Simulation summary

1. LaPd2Zn2 [Fmmm]: hybrid DFT (HSE06) volume per atom 19.8 Å³/atom